Calculated properties

Formula & Method & Remark & Result \\
\hline
AlGaSb2(001)/ZrIr2 interface & r2SCAN with HSE06 band edges & this method failed its lab check & n-type Schottky barrier height 0.55 eV; p-type Schottky barrier height 0.30 eV \\
tetragonal PbTiO3(100)/PtP2(100) junction & r2SCAN+rVV10 with HSE06 band edges & - & valence band offset of PbTiO3 with respect to PtP2 -1.82 eV; conduction band offset of PbTiO3 with respect to PtP2 -0.72 eV \\
RhTe2 on Si(001) & r2SCAN with HSE06 band edges & this method failed its lab check & n-type Schottky barrier height 0.72 eV; p-type Schottky barrier height 0.40 eV \\
CaCd2As2(0001) deposited on RuTe2(111) & r2SCAN+rVV10 & - & interface separation energy 1.14 J/m2; shortest distance across the interface 2.73 Å; potential step due to the interface dipole -0.99 eV \\
I41/amd YSi2(001) on I-42d AgGaTe2(103) & r2SCAN+rVV10 & this method failed a lab check: work of separation & interface separation energy 0.83 J/m2 \\
Si(001)/PdAs2 interface & r2SCAN meta-GGA & - & interfacial energy σ 0.84 J/m2 \\
Ag3Sb on 6H-SiC(0001) & r2SCAN meta-GGA & - & interfacial energy σ 1.79 J/m2 \\
crystalline Ti3Ta on amorphous ZrO2 & r2SCAN meta-GGA & a learned potential made the glass & electrode work function (WF) after interface cleavage 4.091 eV; work of adhesion W_ad for rigid separation 5.347 J/m2 \\